DFT results

With a collision-limit estimate on r2SCAN-D4//PBE0-D3(BJ), we obtain for the gas-phase reaction VBr4 → VBr3 + Br (remark: not checked against measurements; the program warned about an electronic state) a log10 of an upper bound on the high-pressure rate constant in s⁻¹ (200 °C) of -13.0, a log10 of an upper bound on the high-pressure rate constant in s⁻¹ (300 °C) of -7.7 and a log10 of an upper bound on the high-pressure rate constant in s⁻¹ (400 °C) of -4.0.